Simulation summary

r2SCAN predicts that Cd<sub>5</sub>OS<sub>4</sub> in I-4m2 has a ν of the strongest IR band of 233 1/cm, an integrated intensity of the strongest infrared absorption band of 1551 km/mol, a total intensity of the IR-active modes of 3560 km/mol and a highest polar LO phonon frequency of 395 1/cm.